Task: estimate the crystal optics for second-harmonic generation (r2SCAN+rVV10's bands, shifted to HSE06's gap) result for trigonal Sb$_2$NH$_3$O$_3$ (P31m) (wavelength: 800).
Answer: birefringent walk-off at the best phase-matching orientation for a 800 nm pump 5.6 °, birefringence at 800 nm 0.174 and shortest phase-matched second-harmonic wavelength 338 nm